| crystal | symmetry | theory | formation energy from the elements [eV per atom] |
|---|---|---|---|
| CdPbSe₂ | R3̄m | TPSS | -0.56 |